We ran DFT-r2SCAN on Ga3PdCa2 (#44) (no spin) and found that its formation enthalpy is -0.64 eV per atom. We ran DFT-r2SCAN on Ti5Ge2Sb2 (Cmce) and found that its formation enthalpy is -0.67 eV per atom.